monoclinic HfO2, Ir interstitial, net spin 0 μB at charge +3 and 1 μB at charge +2 | DD-r2SCAN + one-dimensional multiphonon theory with HSE06 coupling (remark: a lower electronic state was found; the host also self-traps holes; from an extrapolated curve; the repulsion is overstated; such values missed their lab check badly, and real capture can be far faster) | direct multiphonon capture cross-section at 300 K (hole capture at charge +2) 1.7e-19 cm²